{"formula": "Mo1 S6 Se2 Sn1 W2", "case": "2D sheet", "xc": "SevenNet-l3i5 (machine-learned potential)", "energy of mixing from WMoS3Se and WSnS3Se as such sheets [meV/atom]": 31.74}